Q: What does PBEsol on r²SCAN+rVV10 geometries give for a free-standing HfO2 slab (parent phase: polar orthorhombic Pca21, orientation: (101), cation layers: 8) (polar axis: c, adsorbed HCl: 3 per face, cell area: 36 Å²) (remark: not checked against measurements)?
A: The polymorph energy of the bulk from which the slab was cut, measured from the monoclinic (P21/c) bulk is 60.0 meV per cation.